{"formula": "Cd5ZnS5Te", "sg": "Cm", "case": "neutral H interstitial, 36-atom cell", "xc": "r²SCAN", "maximum host-atom displacement Δr_max [angstrom]": 1.218}
{"formula": "Sc6In2N", "sg": "Fm-3m", "case": "neutral native In interstitial (In(i)), 36-atom cell", "xc": "r²SCAN", "maximum host-atom displacement Δr_max [angstrom]": 1.262}
{"formula": "ordered InSe0.875S0.125", "sg": "P3m1", "case": "neutral F interstitial (F(i)), 48-atom cell", "xc": "r2SCAN+D3(BJ)", "maximum host-atom displacement Δr_max [angstrom]": 0.107}
{"formula": "Y2Co2Ga", "sg": "P4/mbm", "case": "neutral antisite Ga on the Co sublattice (Ga(Co)), 30-atom cell", "xc": "r²SCAN", "maximum host-atom displacement Δr_max [angstrom]": 0.144}
{"formula": "AlB3N3As", "sg": "Pm", "case": "neutral vacant N site (Va(N)) (site 2 of 3), 32-atom cell", "xc": "r²SCAN", "maximum host-atom displacement Δr_max [angstrom]": 1.001}
{"formula": "Ti3AlO", "sg": "Cmcm", "case": "neutral Ti vacancy (15-fold site), 30-atom cell", "xc": "r²SCAN", "maximum host-atom displacement Δr_max [angstrom]": 0.091}
{"formula": "Y6BiSe5", "sg": "C2/m", "case": "neutral N interstitial (N(i)), 36-atom cell", "xc": "r²SCAN", "maximum host-atom displacement Δr_max [angstrom]": 0.366}
{"formula": "Mg14GaSn", "sg": "P-6m2", "case": "neutral N interstitial, 32-atom cell", "xc": "r²SCAN", "maximum host-atom displacement Δr_max [angstrom]": 0.113}
{"formula": "CsYCdBr6", "sg": "P312", "case": "neutral native Cs interstitial (Cs(i)), 27-atom cell", "xc": "r²SCAN", "maximum host-atom displacement Δr_max [angstrom]": 0.428}
{"formula": "In3AlPSb3", "sg": "Pmm2", "case": "neutral native P interstitial (P(i)), 32-atom cell", "xc": "r²SCAN", "maximum host-atom displacement Δr_max [angstrom]": 1.254}
{"formula": "YbB2", "sg": "P6/mmm", "case": "neutral He interstitial, 54-atom cell", "xc": "r²SCAN", "maximum host-atom displacement Δr_max [angstrom]": 0.158}
{"formula": "Li2In2SiS6", "sg": "Cc", "case": "neutral vacant S site (Va(S)) (site 6 of 6), 44-atom cell", "xc": "HSE06", "maximum host-atom displacement Δr_max [angstrom]": 0.518}